Calculated properties

| crystal | symmetry | system | functional | mean outward displacement of first-shell atoms from the defect site [Å] | maximum displacement of a host atom from its unrelaxed position [Å] |
|---|---|---|---|---|---|
| H1 S2 Sb1 | P-1 | neutral antisite Sb on the S sublattice (Sb_S) (next to 1 H), 32-atom supercell | r2SCAN+D3(BJ) | 0.284 | 0.346 |
| N1 Pt1 Sb1 Sr2 | P4/mmm | neutral vacancy on the N sublattice (V_N), 30-atom supercell | r2SCAN | -0.342 | 0.342 |
| Al4 Au1 Ba2 In3 | P-4m2 | neutral antisite In on the Al sublattice (In_Al) (site 2 of 3), 30-atom supercell | r2SCAN | 0.088 | 0.093 |
| Al3 Mn1 Si2 Zr3 | P-62m | neutral vacancy on the Zr sublattice (V_Zr), 27-atom supercell | r2SCAN | -0.015 | 0.144 |
| Cr1 N4 Ti3 | Pmmm | neutral antisite Cr on the Ti sublattice (Cr_Ti) (site 1 of 2), 32-atom supercell | r2SCAN | -0.021 | 0.041 |
| Fe1 Ta3 | Pm-3n | neutral antisite Ta on the Fe sublattice (Ta_Fe), 32-atom supercell | r2SCAN | 0.050 | 0.050 |
| Au4 Ba2 Ga3 Sn1 | P-4m2 | neutral vacancy on the Ga sublattice (V_Ga) (4-fold site), 30-atom supercell | r2SCAN | 0.171 | 0.205 |
| Na1 O6 Rb1 Ta2 | P4/mmm | neutral vacancy on the O sublattice (V_O) (2-fold site), 30-atom supercell | r2SCAN | 0.034 | 0.093 |
| Ca1 Cu2 Sr2 | P4/mbm | neutral vacancy on the Ca sublattice (V_Ca), 30-atom supercell | r2SCAN | 0.199 | 0.212 |
| ZrTi2Al5 | C2/m | neutral Al vacancy (next to 6 Al, 4 Ti and 2 Zr), 32-atom cell | r2SCAN | -0.007 | 0.046 |
| ordered ZnS0.375Te0.625 | Pm | neutral vacancy on the Zn sublattice (V_Zn) (site 8 of 8), 32-atom supercell | r2SCAN | -0.161 | 0.320 |
| Ag1 Ga2 Li1 Se4 | I-4 | neutral antisite Se on the Ag sublattice (Se_Ag), 32-atom supercell | r2SCAN | 0.086 | 0.614 |
| Ag1 Pt5 Zn6 | Cmmm | neutral vacancy on the Pt sublattice (V_Pt) (site 2 of 3), 36-atom supercell | r2SCAN | -0.056 | 0.082 |
| C4 Mo1 W1 Zr2 | P2/m | neutral vacancy on the Mo sublattice (V_Mo), 32-atom supercell | r2SCAN | 0.049 | 0.114 |
| gold(I) iodide | C2/m | neutral vacancy on the I sublattice (V_I), 32-atom supercell | rVV10 | -0.104 | 0.862 |
| S4 Sn1 Ti1 | P3m1 | neutral vacancy on the Ti sublattice (V_Ti) (site 2 of 2), 36-atom supercell | r2SCAN+D3(BJ) | -0.152 | 1.318 |